First-principles data

When the breaking of the Si-Ge bond in a cluster model of SiGe, Si(GeH<sub>3</sub>)(OH)<sub>2</sub>-GeH<sub>3</sub>, on reaction with HF<sub>2</sub>⁻ in the aqueous phase (3 further explicit waters, etchant at 1 mol/L, associative path) is calculated with r2SCAN-D4/SMD//B3LYP-D4 (remark: this method missed its lab check; ωB97M-V's barriers for Ge and SiGe are far above those from measured etch rates), the Gibbs free energy barrier at 25 °C (largest rise from the reactants or any preceding minimum) is 47.6 kJ/mol and the log10 of the reaction rate per bond in 1/s from the Eyring equation at 25 °C with 1 M etchant is 4.5. We ran BEEF-vdW on rev-vdW-DF2 geometries on an ordered monolayer of the phosphonic acid C11H25O3P (R-PO(OH)2 → RPO3H* + ½ H2, R = undecyl) on bare Ru(0001) (remark: this kind of calculation missed its lab check) and found that its most favourable monolayer density in terms of energy per molecule (of 3.17, 3.97 and 4.54) is 3.97 molecules/nm². When a Zn atom (bonded to 4 O; 2.61 Å from the defect) at an O vacancy holding two H (charge +2; as one H on metal and a hydroxyl; the missing O was bonded to 3 Ga; nearest metals Ga at 1.8 Å, Ga at 2.4 Å, Ga at 2.8 Å, Ga at 2.9 Å and Ga at 3.1 Å) in amorphous oxide with a metal composition of In:Ga:Zn = 1:4:1 is calculated with LAK on r2SCAN geometries (remark: such values missed their lab check; a learned potential made the glass; the sign means little, as η is near 1), the C_Q(⁶⁷Zn) is 16.7 MHz. We ran DD-r2SCAN on substitutional nitrogen (N<sub>Si</sub>) in diamond cubic Si (net spin 0 μB at charge +1 and 1 μB at charge 0) (remark: the carrier changes its orbital on the way; such barriers missed their lab check, and real ones can be far lower) and found that its E<sub>b</sub>,p (classical, CC diagram, q = 0 before capture) is 0.02 eV and its Marcus activation energy for hole capture by the defect in charge state 0 is 0.00 eV.